Task: estimate the MEAM (force field) result for MnFe2Ni9 (P-3m1, No. 164).
Answer: bulk modulus B0 182 GPa

Task: estimate the PET-MAD-S 1.6 (machine-learned potential) result for SnSi5Ge5C (Pm, No. 6).
Answer: bulk modulus B0 81 GPa

Q: What does PET-OMat-S (machine-learned potential) give for Ag5AuIn2 (C222)?
A: The bulk modulus B0 is 80 GPa.

Q: What does PET-OMat-S (machine-learned potential) give for Pb5Se4Te (C2/m)?
A: The bulk modulus B0 is 42 GPa.

Task: estimate the r²SCAN result for NaLiTaNbO6 (R3, No. 146).
Answer: bulk modulus B0 88 GPa

Task: estimate the PET-OMat-S+D3(BJ) (machine-learned potential) result for In6Al5GaS6Se6 (P31m).
Answer: bulk modulus B0 32 GPa

Task: estimate the PET-OMat-S (machine-learned potential) result for Ba2Mg3Hf2Co2 (P2/m, No. 10).
Answer: bulk modulus B0 40 GPa

Q: What does PET-OMat-S (machine-learned potential) give for CoMnP2 (Pmn21, No. 31)?
A: The bulk modulus B0 is 172 GPa.

Task: estimate the GGA-PBEsol result for LiCuS (P42/mmc, No. 131).
Answer: bulk modulus B0 76 GPa

Task: estimate the PET-OMat-S (machine-learned potential) result for ordered Hf0.4Zr0.6N (Immm, No. 71).
Answer: bulk modulus B0 242 GPa

Task: estimate the MACE-MPA-0 (machine-learned potential) result for In2ScAlO6 (R3, No. 146).
Answer: bulk modulus B0 170 GPa

Q: What does SevenNet-l3i5+D3(BJ) (machine-learned potential) give for Bi4Sb4SeSTe10 (P1)?
A: The bulk modulus B0 is 37 GPa.

Q: What does Stillinger-Weber (force field) give for ZnHg3S2Te2 (P3m1, No. 156)?
A: The bulk modulus B0 is 55 GPa.

Q: What does PET-OMAD-S+D3(BJ) (machine-learned potential) give for Sc4SbAs3Se8Te4 (R3m, No. 160)?
A: The bulk modulus B0 is 56 GPa.

Q: What does r²SCAN give for Mg2ZnO3 (P21/m, No. 11)?
A: The bulk modulus B0 is 175 GPa.

Task: estimate the MEAM (force field) result for MnFe3 (R-3m).
Answer: bulk modulus B0 163 GPa

Q: What does SevenNet-l3i5 (machine-learned potential) give for AgBiOTe (P4/nmm, No. 129)?
A: The bulk modulus B0 is 67 GPa.

Task: estimate the Stillinger-Weber (force field) result for Zn6SeSTe4 (C2).
Answer: bulk modulus B0 74 GPa

Task: estimate the GFN1-xTB (tight binding) result for B4PN3 (P-43m, No. 215).
Answer: bulk modulus B0 293 GPa

Q: What does PET-OMat-S (machine-learned potential) give for Li6Sb2Se5S (P1)?
A: The bulk modulus B0 is 22 GPa.

Q: What does SevenNet-l3i5 (machine-learned potential) give for NaBO2 (P21/c, No. 14)?
A: The bulk modulus B0 is 38 GPa.

Task: estimate the PET-OMat-S (machine-learned potential) result for Mn2Fe2Pt5Ni7 (P2, No. 3).
Answer: bulk modulus B0 165 GPa

Q: What does SevenNet-l3i5+D3(BJ) (machine-learned potential) give for Mg5Zn3S6SeTe (Cm, No. 8)?
A: The bulk modulus B0 is 59 GPa.

Q: What does PET-MAD-S 1.6 (machine-learned potential) give for AlB5P5N (P31m, No. 157)?
A: The bulk modulus B0 is 164 GPa.